Simulation summary

| compound | symmetry | system | method | remark | result |
|---|---|---|---|---|---|
| WPt6Ni | P4/mmm | - | MS0 | doubtful | spin polarisation near the Fermi level -25.25 %; largest spin moment on one atom 1.278 μB |
| InGa6As5Sb2 | Imm2 | neutral As vacancy (site 5 of 5), 28-atom cell, from the pure elements | hybrid DFT (HSE06) | doubtful: it includes the strain energy of another functional's geometry | defect formation energy 3.36 eV |
| Y3PtAl3Si2 | P-62m | - | DFT (r2SCAN) | - | density of states within about 0.2 eV of the Fermi level 0.369 states/eV per atom; shear modulus (Hill average) 68.52 GPa; Young's modulus (Hill average) 169.0 GPa; elastic constant C11 166.8 GPa; elastic constant C12 70.61 GPa; elastic constant C13 67.33 GPa |
| Ga₅InP₆ | Pmm2, #25 | Al substituting for Ga (AlGa) (site 1 of 3), 10% Al substitution | hybrid DFT (HSE06) | - | calculated widest gap near the Fermi level 2.151 eV; calculated gap between filled and empty levels 2.151 eV |
| Al₂In₂N₃P | Pm, #6 | As substituting for N (AsN) (site 1 of 3), 1 in every 12 substituted | r2SCAN+SOC | - | density of states within about 0.4 eV of the Fermi level 0.034 states/eV per atom |
| Sc2CoAl4Ge2 | I4/mmm | (100) surface, 8.0 Å film | DFT-LDA | - | density of states within about 0.2 eV of the Fermi level 0.637 states/eV per atom |
| MgCd3Se2Te2 | P3m1 | neutral Mg vacancy (next to 3 Se and 1 Te), 48-atom cell, from the pure elements | DFT-LDA | doubtful: it includes the strain energy of another functional's geometry | defect formation energy 4.79 eV |
| SnTi₄Te₈ | F4̄3m, #216 | - | DFT (PBEsol) | without LO-TO splitting | top optical phonon 267 cm⁻¹ |
| Ti₄C₂AsSe | P6̄m2, #187 | neutral Se interstitial (Seᵢ), 32 atoms per supercell, pure elements as reference | PET-OMAD-S (machine-learned potential) | - | defect formation energy 4.85 eV |
| NiCuSbS₃ | P2₁2₁2₁, #19 | (010) surface, t_film = 11.1 Å | PBEsol+U | doubtful: it includes the strain energy of another functional's geometry | surface energy 0.69 J/m² |
| CaKSbI₆ | P312, #149 | (112̄0) surface, t_film = 15.7 Å | HSEsol | - | ionization potential 6.83 eV |
| MgBaAsH | P4/nmm, #129 | (101) surface, t_film = 11.9 Å | hybrid DFT (HSE06) | - | ionization potential 5.03 eV |